Q: What does r2SCAN ΔSCF give for an In atom (with a share of the trapped electrons; neighbours O at 2.15, 2.15, 2.22, 2.23 and 2.50 Å; nearest metal In at 2.98 Å; 2.0 Å from the defect) at an O vacancy holding one H (charge -1; as H on metal; the missing O was bonded to 2 Ga and 1 Zn; nearest metals In at 2.0 Å, In at 2.1 Å, In at 2.4 Å, Ga at 2.8 Å and Ga at 3.5 Å) in a-InGaZnO$_4$ (remark: not checked against measurements; a learned potential made the glass; it may ionize in a larger cell; metals trap two of the electrons, and in HSE06 such forms are almost never as stable as charge +1; without the cell's charged background, about 0.2 eV higher per unit of positive charge)?
A: The ΔE$_B$(In 3d) with respect to the pristine-film In average is -0.43 eV.